Q: What does r2SCAN meta-GGA give for a molybdenum-on-zirconium substitution in ordered Hf0.75Zr0.25N (space group P4/mmm) (1 out of 4)?
A: The lattice constant a is 3.192 Å, the lattice constant c is 9.040 Å, the mean distance from the doped site to its 6 nearest neighbours is 2.285 Å and the change in volume per atom is -0.955 %.

Q: What does DFT (PBEsol) give for SrInAl2Sb (space group P3m1)?
A: The lattice constant a is 4.515 Å, the lattice constant c is 7.799 Å, the density is 4.562 g/cm³, the mean distance to the nearest neighbour is 2.826 Å and the shortest distance between two atoms is 2.675 Å.

Q: What does DFT (PBE) give for Sc2InN3 (space group P-3m1)?
A: The lattice constant a is 3.246 Å and the lattice constant c is 15.82 Å.

Task: estimate the DFT (PBE) result for KYS2 (space group R-3m).
Answer: lattice constant a 4.051 Å and lattice constant c 22.09 Å
In experiments on it, a = 4.022, c = 21.85 Å (α-NaFeO2 type).

Q: What does DFT (PBE) give for Ga4As3N (space group P-43m)?
A: The lattice constant a is 5.451 Å.

Q: What does DFT (PBE) give for Sn substituting for Ta (site 1 of 2) in TaNbC (space group P2/m) (1 in 8)?
A: The lattice constant a is 5.011 Å, the lattice constant b is 3.141 Å, the lattice constant c is 10.85 Å, the mean distance from the doped site to its 3 nearest neighbours is 2.506 Å and the change in volume per atom is 1.129 %.

Task: estimate the DFT (PBEsol) result for Ti2NbN3 (space group P-3m1).
Answer: lattice constant a 3.003 Å, lattice constant c 7.449 Å, density 6.582 g/cm³, mean distance to the nearest neighbour 2.115 Å and shortest distance between two atoms 2.098 Å

Task: estimate the DFT (PBEsol) result for InGaAlSb3 (space group P3m1).
Answer: lattice constant a 4.439 Å and lattice constant c 10.85 Å

Q: What does DFT (PBEsol) give for GeSc2Te4 (space group I-4m2)?
A: The lattice constant a is 5.822 Å and the lattice constant c is 11.53 Å.

Task: estimate the DFT (PBE) result for ordered Sn0.5Si0.5O2 (space group P-421m).
Answer: lattice constant a 4.525 Å and lattice constant c 5.966 Å

Q: What does PBE+D3(BJ) give for Bi substituting for Sb in AgSbI4 (space group P3m1) (1 in 4)?
A: The lattice constant a is 4.344 Å, the lattice constant c is 12.38 Å, the mean distance from the doped site to its 6 nearest neighbours is 3.164 Å and the change in volume per atom is 0.653 %.

Task: estimate the DFT (PBE) result for an isolated sheet of TaS2 (tantalum(IV) sulfide) (at an in-plane biaxial strain of +4%).
Answer: lattice constant a 3.475 Å and height between the outermost atoms 3.049 Å

Task: estimate the DFT-LDA result for a chlorine-on-oxygen substitution (next to 3 Mg and 1 Ti) in tetragonal magnesium orthotitanate (1 out of 16).
Answer: lattice constant a 5.989 Å, lattice constant c 8.410 Å, mean distance from the doped site to its 4 nearest neighbours 2.413 Å and change in volume per atom 3.648 %

Q: What does DFT (PBEsol) give for a tellurium-on-selenium substitution in MgZnSSe (space group P3m1) (1 out of 9)?
A: The lattice constant a is 4.022 Å, the lattice constant c is 6.522 Å, the mean distance from the doped site to its 4 nearest neighbours is 2.639 Å and the change in volume per atom is 1.334 %.

Task: estimate the PBE+D3(BJ) result for NbWSe4 (space group Cm).
Answer: lattice constant a 12.59 Å, lattice constant b 3.358 Å, lattice constant c 5.814 Å, density 8.108 g/cm³, mean distance to the nearest neighbour 2.546 Å and β of the conventional cell 98.95 °

Task: estimate the DFT-LDA result for a selenium-on-nitrogen substitution in InAlNSb (space group R3m) (Se doping level: 14.3%).
Answer: lattice constant a 3.944 Å, lattice constant c 19.39 Å, mean distance from the doped site to its nearest neighbour 2.399 Å and change in volume per atom 5.399 %